Calculated properties

[transition-state theory on ωB97M-V//r2SCAN+rVV10] amorphous SiO2 surface with an OH density of 4.1 nm⁻², reaction [C4H10O2Si]H* + Hf(NMe2)4 → [C4H10O2Si]Hf(NMe2)3* + HNMe2 (Hf(NMe2)4 = tetrakis(dimethylamido)hafnium) at a full inhibitor layer of butyltrihydroxysilane (bound by Si(nBu)(OH)3 + H* → SiC4H11O2* + H2O; 2.8 per nm²), less one molecule per cell,, 1.45 nm² surface unit cell, gas-phase pressure of 10 Pa (remark: not checked against measurements; from a constrained structure, not a true saddle; one patch of a glass that a learned potential made; the slab has a lower form; with estimated vibrations): log10 of net reaction events per site per second at 150 °C, disregarding competing reactions = 4.1, log10 of net reaction events per site per second at 250 °C, disregarding competing reactions = 4.0, log10 of net reaction events per site per second at 350 °C, disregarding competing reactions = 3.0
[transition-state theory on HSE06-D3(BJ)//r2SCAN+rVV10] a-Si3N4 slab terminated by NH2 (4.3 nm⁻²) and NH (4.3 nm⁻²), reaction N-H* + HfCp2Cl2 → N-Hf(C5H5)2Cl* + HCl (HfCp2Cl2 = dichlorobis(cyclopentadienyl)hafnium) at a full inhibitor layer of acetylacetone (enol) (bound by Hacac + NH2* → C5H7O2* + NH3; 3.4 per nm²), less one molecule per cell,, 1.16 nm² surface unit cell, gas-phase pressure of 10 Pa (remark: not checked against measurements; from a constrained structure, not a true saddle; its edge-sharing tetrahedra may be unusually reactive; one patch of a glass that a learned potential made; the products lie above the transition state; the slab has a lower form; with estimated vibrations): log10 of net reaction events per site per second at 150 °C, disregarding competing reactions = -24.3, log10 of net reaction events per site per second at 250 °C, disregarding competing reactions = -19.9, log10 of net reaction events per site per second at 350 °C, disregarding competing reactions = -17.1
[transition-state theory on r2SCAN+rVV10] TiN (100), bare, reaction Ru(EtCp)(dmpd) → Ru(dmpd)* + EtCp* (Ru(EtCp)(dmpd) = (2,4-dimethylpentadienyl)(ethylcyclopentadienyl)ruthenium) at a full inhibitor layer of aniline (bound by aniline → C6H6N* + ½ H2; 4.5 per nm²), 1.78 nm² surface unit cell, gas-phase pressure of 10 Pa (remark: not checked against measurements; a structure isn't fully relaxed; a surface atom is drawn up, over an unknown barrier; from a constrained structure, not a true saddle; its electronic state is in doubt; the final products' energy is unknown; with estimated vibrations): log10 of net reaction events per site per second at 150 °C, disregarding competing reactions = -60.2, log10 of net reaction events per site per second at 250 °C, disregarding competing reactions = -48.9, log10 of net reaction events per site per second at 350 °C, disregarding competing reactions = -41.2
[transition-state theory on r2SCAN+rVV10] bare W(110) surface, reaction [C4H7O]* + Ru(tmm)(CO)3 → [C4H7O]Ru(tmm)(CO)2* + CO (Ru(tmm)(CO)3 = tricarbonyl(trimethylenemethane)ruthenium) at a full inhibitor layer of butanal (bound by butanal → C4H7O* + ½ H2; 4.0 per nm²), less one molecule per cell,, 1.48 nm² surface unit cell, gas-phase pressure of 10 Pa (remark: not checked against measurements; from a constrained structure, not a true saddle; the product can fall back, so it assumes a further step that takes 1 s; with estimated vibrations): log10 of net reaction events per site per second at 150 °C, disregarding competing reactions = -5.1, log10 of net reaction events per site per second at 250 °C, disregarding competing reactions = -6.0, log10 of net reaction events per site per second at 350 °C, disregarding competing reactions = -5.0
[transition-state theory on HSE06-D3(BJ)//r2SCAN+rVV10] amorphous Al2O3 with 7.2 OH per nm², reaction O-[C3H9Si]* + MoCp2H2 → O-MoH(C5H5)2* + [C3H9Si]H (MoCp2H2 = bis(cyclopentadienyl)dihydridomolybdenum) at a full inhibitor layer of (dimethylamino)trimethylsilane (bound by SiMe3(NMe2) + H* → SiC3H9* + C2H7N; 2.7 per nm²), less one molecule per cell,, 1.11 nm² cell, gas at 10 Pa (remark: not checked against measurements; from a constrained structure, not a true saddle; one patch of a glass that a learned potential made; the slab has a lower form; with estimated vibrations): log10 of net reaction events per site per second at 150 °C, disregarding competing reactions = -32.4, log10 of net reaction events per site per second at 250 °C, disregarding competing reactions = -26.4, log10 of net reaction events per site per second at 350 °C, disregarding competing reactions = -22.3
[transition-state theory on r2SCAN+rVV10] amorphous HfO2 surface with an OH density of 6.7 nm⁻², reaction O-H* + Hf(NEtMe)4 → O-Hf(NEtMe)3* + HNEtMe (Hf(NEtMe)4 = tetrakis(ethylmethylamido)hafnium) at a full inhibitor layer of butanethiol (bound by BuSH + OH* → C4H9S* + H2O; 3.3 per nm²), less one molecule per cell,, 1.19 nm² surface unit cell, gas-phase pressure of 10 Pa (remark: not checked against measurements; one patch of a glass that a learned potential made; with estimated vibrations): log10 of net reaction events per site per second at 150 °C, disregarding competing reactions = 4.1, log10 of net reaction events per site per second at 250 °C, disregarding competing reactions = 3.6, log10 of net reaction events per site per second at 350 °C, disregarding competing reactions = 2.2
[transition-state theory on r2SCAN+rVV10] bare Ru(0001), reaction HfCp(OMe)3 → Hf(C5H5)(OMe)2* + OMe* (HfCp(OMe)3 = (cyclopentadienyl)trimethoxohafnium), 1.01 nm² cell, gas at 10 Pa (remark: this method missed its lab check on sticking probabilities; the product can fall back, so it assumes a further step that takes 1 s; with estimated vibrations): log10 of net reaction events per site per second at 150 °C, disregarding competing reactions = -0.9, log10 of net reaction events per site per second at 250 °C, disregarding competing reactions = -0.8, log10 of net reaction events per site per second at 350 °C, disregarding competing reactions = -0.8, log10 of net reaction events per site per second at 450 °C, disregarding competing reactions = -0.7
[transition-state theory on optB88-vdW//r2SCAN+rVV10] amorphous TiO2 with 4.1 OH per nm², reaction MoCl5 → MoCl4* + Cl* at a full inhibitor layer of 3-hexyne (bound by hexyne + H* → C6H11*; 2.7 per nm²), less one molecule per cell,, 1.46 nm² cell, gas at 10 Pa (remark: not checked against measurements; an unconfirmed saddle; one patch of a glass that a learned potential made; the product can fall back, so it assumes a further step that takes 1 s; with estimated vibrations): log10 of net reaction events per site per second at 250 °C, disregarding competing reactions = -1.2, log10 of net reaction events per site per second at 400 °C, disregarding competing reactions = -3.8, log10 of net reaction events per site per second at 550 °C, disregarding competing reactions = -5.6
[transition-state theory on rev-vdW-DF2//r2SCAN+rVV10] bare Mo(110), reaction Ru(tmm)(CO)3 → C7H5O3Ru* + H* (by C-H scission; Ru(tmm)(CO)3 = tricarbonyl(trimethylenemethane)ruthenium) at a full inhibitor layer of aniline (bound by aniline → C6H6N* + ½ H2; 2.6 per nm²), 1.54 nm² cell, gas at 10 Pa (remark: not checked against measurements; assumes that the H is carried off; the inhibitors move aside, over an unknown barrier; with estimated vibrations): log10 of net reaction events per site per second at 150 °C, disregarding competing reactions = -26.2, log10 of net reaction events per site per second at 250 °C, disregarding competing reactions = -21.8, log10 of net reaction events per site per second at 350 °C, disregarding competing reactions = -18.8